First-principles data

O₂Se (P2₁, monoclinic); RPA@r2SCAN; ΔH_f: -0.71 eV/atom [observed: O2Se (P42/mbc): formation enthalpy -225.1 kJ/mol (298 K)]